{"compound": "Nb₂FeB₂", "space_group": "#127", "method": "PBEsol", "calculated band gap E_g [eV]": 0.00}
{"compound": "Ca₂Pd₆Ga", "space_group": "#12", "method": "PBEsol", "θ_D^el [K]": 272.7}
{"compound": "ordered Si₀.₅Ge₀.₂₅Sn₀.₂₅(100)", "space_group": "#10", "system": "H-passivated thin film, t = 20.0 Å", "method": "HSE06", "electron affinity [eV]": 3.78}
{"compound": "Ta₄AlSi", "space_group": "#97", "system": "Mo(Ta) defect, site fraction 1/16", "method": "HSE06", "density of states N(E) averaged over approximately E_F ± 0.4 eV [states/eV per atom]": 0.469}